{"compound": "GaSb", "space_group": "F4̄3m, No. 216", "system": "[110] compression with full transverse and shear relaxation", "method": "r2SCAN", "stiffness of the softest long-wavelength acoustic wave (at 14% compressive strain) [GPa]": 0.2}
{"compound": "Ag₃Sn", "space_group": "Pmmn, No. 59", "system": "D0a with b < c < a, tensile loading in the [001] direction, remaining five stress components at zero", "method": "r2SCAN", "remark": "past the first instability in r2SCAN", "stiffness of the softest long-wavelength acoustic wave (at 17.5% tensile strain) [GPa]": -1.2}
{"compound": "NbAl3", "space_group": "I4/mmm", "system": "D022 structure, in shear on (001) along [010], other stresses relaxed", "method": "r2SCAN", "remark": "past the first instability in r2SCAN", "stiffness of the softest long-wavelength acoustic wave (at 24.5% shear strain) [GPa]": 17.1, "stiffness of the softest long-wavelength acoustic wave (at 28% shear strain) [GPa]": 7.6}
{"compound": "Mo3Si", "space_group": "Pm-3n", "system": "Cr3Si-type structure, in shear on (011) along [100], other stresses relaxed", "method": "r2SCAN", "stiffness of the softest long-wavelength acoustic wave (at 17.5% shear strain) [GPa]": 73.0, "stiffness of the softest long-wavelength acoustic wave (at 24.5% shear strain) [GPa]": 31.6}
{"compound": "ZrAl₃", "space_group": "I4/mmm, No. 139", "system": "D0₂₃, shear on the (001) plane in the [110] direction, remaining stress components relaxed to zero", "method": "r2SCAN", "stiffness of the softest long-wavelength acoustic wave (at 17.5% shear strain) [GPa]": 32.6}